The recoil ejection of Cl from the surface of hydroxylated α-Al2O3(0001), with 15.3 bridging OH per nm², then modified (added HCl: 0.7 per nm²) (kick along the outward normal to the Cl atom, which has no covalent bonds to the surface and is outermost, 1.37 nm² cell at 0 K, one trajectory after a recoil of 6.084 eV) was studied in r2SCAN molecular dynamics, where its mag. moment on the Cl (atomic spheres, 10.3 fs) equals 0.00 μ_B, its mag. moment on the Cl (atomic spheres, 19.3 fs) equals 0.00 μ_B, its mag. moment on the Cl (atomic spheres, 28.3 fs) equals 0.00 μ_B, its mag. moment on the Cl (atomic spheres, 38.8 fs) equals 0.00 μ_B and its mag. moment on the Cl (atomic spheres, 50.8 fs) equals 0.00 μ_B.